{"compound": "calcium palladium fluoride (CaPdF₆)", "space_group": "Fm-3m, No. 225", "method": "r2SCAN", "unit-cell edge length a [angstrom]": 8.283, "volumetric mass density [g/cm3]": 3.044, "mean nearest-neighbour distance [angstrom]": 1.947, "shortest bond length from F to its first coordination sphere [angstrom]": 1.906, "first-shell F bond distance (max.) [angstrom]": 1.906, "experiment": "CaPdF6 (LiSbF6 type, R-3): density = 3.8 g/cm³ (direct density measurement)"}